Computed values

1. sodium lanthanum titanate (space group I-42m, no. 121), at 4 GPa: PBEsol (V − V0)/V0 -2.085 %
2. ordered Sn1.5Si1.5P4 (space group P-6, no. 174), at 1.5 GPa: PBEsol (V − V0)/V0 -2.606 %
3. TaMoS4 (space group P-6m2, no. 187), at 6 GPa: PBE+D3(BJ) (V − V0)/V0 -7.992 %
4. Ca3TiCAs2 (space group P-6m2), at 1 GPa: PBE (remark: not the ground state) (V − V0)/V0 -1.798 %
5. Ca2F3Cl (space group R3m, no. 160), at 4 GPa: PBE (V − V0)/V0 -6.975 %
6. Rb2Sn2H5Br (space group P4/mmm, no. 123), at 1 GPa: PBE (V − V0)/V0 -5.565 %
7. Sr2PtTeO6 (space group I4/m), at 4 GPa: PBE (V − V0)/V0 -2.640 %
8. PbZnTe2 (space group I4/mcm, no. 140), at 2 GPa: PBEsol (V − V0)/V0 -3.765 %
9. MgZn4S5 (space group R3m), at 8 GPa: LDA (V − V0)/V0 -7.960 %
10. BaAl2HfO6 (space group P4/mmm), at 20 GPa: PBEsol (V − V0)/V0 -7.918 %
11. BaCaZr2O6 (space group P4/mmm, no. 123), at 4 GPa: PBE (V − V0)/V0 -2.462 %
12. zinc chloride (space group R-3m, no. 166), at 1.5 GPa: PBE+D3(BJ) (V − V0)/V0 -5.287 %